DFT results

GaZn5Mg6 [Cmmm] / r2SCAN meta-GGA / real part ε_1 of the complex permittivity for 633 nm light: -26 / absorptive part ε_2 of the complex permittivity for 633 nm light: 7.7
TlFr3As [Cmcm] / r2SCAN+rVV10 / real part ε_1 of the complex permittivity for 633 nm light: 3.4 / absorptive part ε_2 of the complex permittivity for 633 nm light: 6.4
CdSrGe [Pnma] / r2SCAN meta-GGA / real part ε_1 of the complex permittivity for 633 nm light: 13 / absorptive part ε_2 of the complex permittivity for 633 nm light: 23
RuAcLa3 [C2/m] / r2SCAN meta-GGA / real part ε_1 of the complex permittivity for 633 nm light: -4.2 / absorptive part ε_2 of the complex permittivity for 633 nm light: 21
GaIrTa [P-62m] / r2SCAN meta-GGA / real part ε_1 of the complex permittivity for 633 nm light: 21 / absorptive part ε_2 of the complex permittivity for 633 nm light: 21
TiBe3 [R-3m] / r2SCAN meta-GGA / real part ε_1 of the complex permittivity for 633 nm light: 0.30 / absorptive part ε_2 of the complex permittivity for 633 nm light: 20
AlNi8 [I4/mmm] / r2SCAN meta-GGA / real part ε_1 of the complex permittivity for 633 nm light: -9.8 / absorptive part ε_2 of the complex permittivity for 633 nm light: 21
InAu4Ca [Cmcm] / r2SCAN meta-GGA / real part ε_1 of the complex permittivity for 633 nm light: -17 / absorptive part ε_2 of the complex permittivity for 633 nm light: 15
HfCuAgZn [F-43m] / r2SCAN meta-GGA / real part ε_1 of the complex permittivity for 633 nm light: -6.3 / absorptive part ε_2 of the complex permittivity for 633 nm light: 12
Mg5In6Bi [Immm] / r2SCAN meta-GGA / real part ε_1 of the complex permittivity for 633 nm light: -34 / absorptive part ε_2 of the complex permittivity for 633 nm light: 21
Ni7Ge [Fm-3m] / r2SCAN meta-GGA / real part ε_1 of the complex permittivity for 633 nm light: -8.5 / absorptive part ε_2 of the complex permittivity for 633 nm light: 19
Ga2Ag2La [I4/mmm] / r2SCAN meta-GGA / real part ε_1 of the complex permittivity for 633 nm light: -4.3 / absorptive part ε_2 of the complex permittivity for 633 nm light: 12
YLaTe2 [R3m] / r2SCAN+rVV10 / real part ε_1 of the complex permittivity for 633 nm light: 0.58 / absorptive part ε_2 of the complex permittivity for 633 nm light: 3.9
Al6YLa [R3m] / r2SCAN meta-GGA / real part ε_1 of the complex permittivity for 633 nm light: -2.2 / absorptive part ε_2 of the complex permittivity for 633 nm light: 31
PdRu5Y6 [Immm] / r2SCAN meta-GGA / real part ε_1 of the complex permittivity for 633 nm light: -3.2 / absorptive part ε_2 of the complex permittivity for 633 nm light: 12
CaMgZn [Cmcm] / r2SCAN meta-GGA / real part ε_1 of the complex permittivity for 633 nm light: -16 / absorptive part ε_2 of the complex permittivity for 633 nm light: 12
YLa2CaSe4 [P2/m] / r2SCAN+rVV10 / real part ε_1 of the complex permittivity for 633 nm light: -0.12 / absorptive part ε_2 of the complex permittivity for 633 nm light: 3.1
Ni6RhZn [P4/mmm] / r2SCAN meta-GGA / real part ε_1 of the complex permittivity for 633 nm light: -15 / absorptive part ε_2 of the complex permittivity for 633 nm light: 25
ZnCuNiTi [F-43m] / r2SCAN meta-GGA / real part ε_1 of the complex permittivity for 633 nm light: 9.3 / absorptive part ε_2 of the complex permittivity for 633 nm light: 21
Hf2Sc3YN6 [C2/m] / r2SCAN meta-GGA / real part ε_1 of the complex permittivity for 633 nm light: -1.1 / absorptive part ε_2 of the complex permittivity for 633 nm light: 0.60
Al2PtMg [Cmcm] / r2SCAN meta-GGA / real part ε_1 of the complex permittivity for 633 nm light: -9.2 / absorptive part ε_2 of the complex permittivity for 633 nm light: 10
ZnCu2La [R3m] / r2SCAN meta-GGA / real part ε_1 of the complex permittivity for 633 nm light: -11 / absorptive part ε_2 of the complex permittivity for 633 nm light: 14
Co4ZnS8 [F-43m] / r2SCAN meta-GGA / real part ε_1 of the complex permittivity for 633 nm light: 7.3 / absorptive part ε_2 of the complex permittivity for 633 nm light: 11
ScPdAuIn [F-43m] / r2SCAN meta-GGA / real part ε_1 of the complex permittivity for 633 nm light: -6.5 / absorptive part ε_2 of the complex permittivity for 633 nm light: 6.8
NbEuO3 [Imma] / r2SCAN meta-GGA / real part ε_1 of the complex permittivity for 633 nm light: -1.8 / absorptive part ε_2 of the complex permittivity for 633 nm light: 2.9
AgAu2SiTe4 [I-42m] / r2SCAN+rVV10 / real part ε_1 of the complex permittivity for 633 nm light: 6.3 / absorptive part ε_2 of the complex permittivity for 633 nm light: 6.2
Al16Ni3Hf4 [P4/mmm] / r2SCAN meta-GGA / real part ε_1 of the complex permittivity for 633 nm light: -0.52 / absorptive part ε_2 of the complex permittivity for 633 nm light: 22
Pt4B [I41/amd] / r2SCAN meta-GGA / real part ε_1 of the complex permittivity for 633 nm light: -7.5 / absorptive part ε_2 of the complex permittivity for 633 nm light: 15
Ga2Pd6Sb [P-62m] / r2SCAN meta-GGA / real part ε_1 of the complex permittivity for 633 nm light: -0.08 / absorptive part ε_2 of the complex permittivity for 633 nm light: 20
Al4Ga4Mg [I4/mmm] / r2SCAN meta-GGA / real part ε_1 of the complex permittivity for 633 nm light: -58 / absorptive part ε_2 of the complex permittivity for 633 nm light: 25
Ba3Co4Ge4 [I-43m] / r2SCAN meta-GGA / real part ε_1 of the complex permittivity for 633 nm light: -0.08 / absorptive part ε_2 of the complex permittivity for 633 nm light: 17
6H-perovskite Ir2ZrBa3O9 / r2SCAN meta-GGA / real part ε_1 of the complex permittivity for 633 nm light: 8.7 / absorptive part ε_2 of the complex permittivity for 633 nm light: 2.4